When a phosphorus-on-antimony substitution in SbTe5 (P2/m) (1/4 substitution) is calculated with r²SCAN (remark: doubtful: the cells may differ in a second way, such as a distortion that only some of them made, so their differences needn't come from the stated change), the ΔE_sub is 0.56 eV.
When a carbon-on-nitrogen substitution in Ba2RuZnN (P4/mmm) (1/6 substitution) is calculated with SevenNet-l3i5 (machine-learned potential), the ΔE_sub is 1.00 eV.
We ran r²SCAN on a gallium-on-zinc substitution in Ca5ZnO6 (C2/m) (1/4 substitution) and found that its ΔE_sub is 1.26 eV.
We ran N12 on a germanium-on-gallium substitution (site 1 of 3) in Sr2Au3CuGa4 (C222) (1/12 substitution) (remark: doubtful: it includes the strain energy of another functional's geometry) and found that its ΔE_sub is 0.22 eV.
When Se substituting for S in Rh3Bi2S2 (I213) (1 in 8) is calculated with r²SCAN, the ΔE_sub is 0.21 eV.
We ran MACE-MPA-0 (machine-learned potential) on a lead-on-thallium substitution in TlBr (P63/mmc) (1/18 substitution) and found that its ΔE_sub is 0.48 eV.
We ran OFR2 on a potassium-on-calcium substitution in CaScAuSe3 (P21/m) (1/4 substitution) (remark: doubtful: it includes the strain energy of another functional's geometry) and found that its ΔE_sub is 1.85 eV.
We ran revTPSS on P substituting for S (4-fold site) in Pb2CdS3 (Imm2) (1 in 15) (remark: doubtful: it includes the strain energy of another functional's geometry) and found that its ΔE_sub is 1.92 eV.
We ran PBEsol on an antimony-on-magnesium substitution (site 2 of 2) in Mg3V2O8 (Cmce) (1/6 substitution) and found that its ΔE_sub is 5.53 eV.
When In substituting for Ti in D022 TiAl3 (I4/mmm) (1 in 16) is calculated with optB88-vdW (remark: doubtful: it includes the strain energy of another functional's geometry), the ΔE_sub is 3.08 eV.
We ran PET-MAD-S 1.6+D3(BJ) (machine-learned potential) on Sb substituting for Zn in CdZnGeO4 (Imma) (1 in 4) (remark: doubtful: it relaxed to a cell whose proportions differ from the given one's by over 8%) and found that its ΔE_sub is 2.50 eV.
We ran HSE06 on a sodium-on-lead substitution (next to 6 Se) in Pb5Se2Te3 (C2/m) (1/15 substitution) (remark: doubtful: it includes the strain energy of another functional's geometry) and found that its ΔE_sub is -0.40 eV.
When a lead-on-silver substitution in La3Ag2Al7 (R-3m) (1/8 substitution) is calculated with SevenNet-l3i5 (machine-learned potential), the ΔE_sub is 1.02 eV.
When Sc substituting for Bi in Bi4Si3O12 (I-43d) (1 in 8) is calculated with r²SCAN, the ΔE_sub is -5.42 eV.
We ran PBEsol on As substituting for V (12-fold site) in V3B2 (P4/mbm) (1 in 18) and found that its ΔE_sub is 1.57 eV.
We ran optPBE-vdW on O substituting for C in CV2 (P-3m1) (1 in 9) (remark: doubtful: it includes the strain energy of another functional's geometry) and found that its ΔE_sub is -2.73 eV.